First-principles data

tetragonal Y2Pt3CuGe4 in P-4m2, neutral vacant Y site, 30-atom cell / PBEsol / DOS near EF (about ±0.4 eV) 0.466 states/eV per atom